We ran transition-state theory on ωB97M-V//r²SCAN+rVV10 on the reaction O-H* + InMe3 → O-InMe2* + CH4 (first ligand exchange) on α-quartz SiO2(10-10) with 7.6 vicinal silanols per nm² (1.31 nm² simulation cell) (remark: r2SCAN+rVV10 missed its lab check on barriers) and found that its log₁₀ of the first-order rate constant for reaction from the adsorbed state, in s⁻¹, at 300 °C is 8.0 and its log₁₀ of the first-order rate constant for reaction from the adsorbed state, in s⁻¹, at 400 °C is 8.6. When the reaction F* + H* → HF(g) (recombinative desorption) at the two atoms of one dimer (Ge-F and Ge-H) on otherwise H-covered Ge(001) with a (2×1) reconstruction (2.56 nm² simulation cell) is calculated with transition-state theory on HSE06-D3(BJ)//r²SCAN+rVV10 with a ωB97M-V cluster correction (remark: r2SCAN+rVV10 missed its lab check on barriers), the log10 of k in 1/s for the activated step at a temperature of 300 °C is -3.6, the log10 of k in 1/s for the activated step at a temperature of 400 °C is -1.1 and the log10 of k in 1/s for the activated step at a temperature of 500 °C is 0.7. When the reaction Si-H* + AlMe3 → Si-AlMe2* + CH4 (ligand exchange on a hydrogen-ended surface) on H/Si(110) at a coverage of one H on each first-layer Si (computational cell spanning 1.25 nm^2) is calculated with transition-state theory on HSE06-D3(BJ)//r²SCAN+rVV10 with a CCSD(T) cluster correction (remark: not checked against measurements), the log10 of the first-order rate constant in s⁻¹ for barrier crossing from the adsorbed state at 300 °C is 0.4 and the log10 of the first-order rate constant in s⁻¹ for barrier crossing from the adsorbed state at 400 °C is 2.2.